Simulation summary

Crystal  Symmetry  Functional  Result
trigonal Cu2KCs3F9  P-3m1  r²SCAN  electron DOS effective mass 14 m0; effective density of states in the conduction band at 300 K 1.4e+21 cm^-3; splitting between the lowest CB and the next like-spin CB 0.15 eV; mh* 48 m0; hole density-of-states effective mass 17 m0; hole effective density of states (Nv) at 300 K 1.8e+21 cm^-3
hexagonal ZnMg2LaP3  P63/mmc  r²SCAN  electron DOS effective mass 1.4 m0; effective density of states in the conduction band at 300 K 4.2e+19 cm^-3; E_CB2 − E_CB1 0.00 eV; mh* 0.60 m0; hole density-of-states effective mass 1.3 m0; hole effective density of states (Nv) at 300 K 3.7e+19 cm^-3